Calculated properties

Q: What does DFT-LDA give for SbPTe2S4 (space group P1) (on the lattice of AsPTe2S4)?
A: The calculated bandgap energy is 0.58 eV.

Task: estimate the HSE06 hybrid DFT result for BaCu2O2 (space group I4_1/amd) (+3% uniaxial strain along [001], other dimensions held).
Answer: calculated bandgap energy 2.94 eV

Q: What does TPSSh give for NaSbSr (space group P6_3/mmc) (-0.5% uniaxial strain along [1-100])?
A: The calculated bandgap energy is 0.34 eV.

Task: estimate the r2SCAN meta-GGA result for Hg3MgS4 (space group R3m) (+2% uniaxial strain along [1-100], other dimensions held).
Answer: calculated bandgap energy 0.29 eV

Task: estimate the MVS result for C2H4N4 (space group P2_1/c).
Answer: calculated bandgap energy 5.68 eV

Q: What does HSEsol give for AlMg2Zn (space group P6_3/mmc)?
A: The calculated bandgap energy is 0.00 eV.

Task: estimate the r2SCAN meta-GGA result for Na2NbO4Tl (space group I-42m) (+2% biaxial strain in the (110) plane, other dimensions held).
Answer: calculated bandgap energy 3.88 eV

Task: estimate the HSE12 result for LiAgC2 (space group P-6m2) (-3% biaxial strain in the (0001) plane).
Answer: calculated bandgap energy 2.49 eV

Task: estimate the rSCAN result for Ca3GeO5 (space group P-43m) (-1.5% biaxial strain in the (001) plane, other dimensions held).
Answer: calculated bandgap energy 3.21 eV

Task: estimate the HSE06 hybrid DFT result for lead tetragermanate (space group C2) (+3.6% uniaxial strain along [100]).
Answer: calculated bandgap energy 5.25 eV

Task: estimate the r2SCAN meta-GGA result for BrCoO6Rb (space group P312) (on the lattice of RbCoO6I) (remark: doubtful: the run may have ended in a false, metastable or unconverged electronic or spin state).
Answer: calculated bandgap energy 0.00 eV

Q: What does r2SCAN meta-GGA give for KPF6 (space group R-3) (+1.8% shear strain between [0001] and [11-20]) (remark: doubtful: the cell may not be fully relaxed)?
A: The calculated bandgap energy is 8.59 eV.

Task: estimate the r2SCANh result for Al3Ga3S6TeSe2 (space group Cm).
Answer: calculated bandgap energy 1.65 eV

Task: estimate the r2SCAN+D3(BJ) result for CNb2S2 (space group R-3m) (+1.6% uniaxial strain along [11-20], other dimensions held).
Answer: calculated bandgap energy 0.00 eV
In the lab, unstrained CNb2S2 (MXene) shows a band gap of 0 eV (a metal, no gap).

Q: What does DFT-LDA give for IrO4W (space group Cmmm) (-1% biaxial strain in the (100) plane)?
A: The calculated bandgap energy is 0.00 eV.

Q: What does DFT-LDA give for AlAuB2V4 (space group P-6m2) (on the lattice of V4AuAlC2)?
A: The calculated bandgap energy is 0.00 eV.

Task: estimate the revPBE0 result for LaVS4 (space group I41/a).
Answer: calculated bandgap energy 2.38 eV

Task: estimate the GLLB-SC result for F2Li2Pb2STe (space group P4mm) (on the lattice of Ba2Li2STeF2).
Answer: calculated bandgap energy 2.18 eV

Task: estimate the DD-RSH-CAM result for MgHg2ZnTe4 (space group P-4m2) (+1% uniaxial strain along [001]).
Answer: calculated bandgap energy 1.29 eV

Task: estimate the rSCAN result for fluorite titanium dioxide.
Answer: calculated bandgap energy 1.50 eV
Experimentally, TiO2 (anatase, I41/amd) has a band gap of 3.2 eV.

Task: estimate the evGW0@r2SCAN result for CdCl6Na2Sn (space group R3).
Answer: calculated bandgap energy 4.84 eV

Q: What does DFT (PBEsol) give for Ge2SiSn2 (space group R3m) (-2.4% biaxial strain in the (0001) plane)?
A: The calculated bandgap energy is 0.00 eV.

Task: estimate the AM05 result for AgInSr6 (space group I4/mmm) (+1.5% uniaxial strain along [110]).
Answer: calculated bandgap energy 0.00 eV

Q: What does HSE06 hybrid DFT give for WCu3 (space group Fm-3m) (-3.6% biaxial strain in the (001) plane)?
A: The calculated bandgap energy is 0.00 eV.